Computed values

At the PET-OMat-S (machine-learned potential) level, Cd$_\text{In}$ in ordered In$_{0.5}$Al$_{0.5}$Sb (R3m, rhombohedral) (1 in 7) shows a substitution energy of 0.37 eV. According to PET-OMat-S (machine-learned potential), the (11-20) surface of TaSi3C4 (P3m1) (7.8 Å film) has a surface formation energy of 2.12 J/m^2. At the DFT-PBEsol level, the (11-20) surface of HfZr (P-6m2) (11.1 Å film) shows a surface formation energy of 1.95 J/m^2. At the AM05 level, a (11$\bar{2}$0) slab of CGeSiSn (P3m1, trigonal) (5.6 Å film) shows an average DOS within approximately ±0.2 eV of the Fermi level of 0.348 states/eV per atom. According to DFT-PBEsol, Ga4P2AsSb (R3m) has a cell length a of 4.005 angstrom, a cell parameter along the c axis of 39.30 angstrom, a density of 4.906 g/cm³, a mean NN distance of 2.409 angstrom and a shortest nearest-neighbor distance of 2.359 angstrom. According to SCAN, a (0001) slab of trigonal tellurium (7.9 Å film) has a WF of 4.71 eV. Measurements on Te (A8, P3121) find a work function of 4.73 eV (thermionic). At the WC level, B2 ruthenium aluminide shows an average DOS within approximately ±0.4 eV of the Fermi level of 0.728 states/eV per atom. According to DFT-PBEsol, Hg$_{2}$K$_{3}$O$_{4}$Rb (Amm2, orthorhombic) has an average distance from Rb to its 5 nearest neighbors of 2.800 angstrom.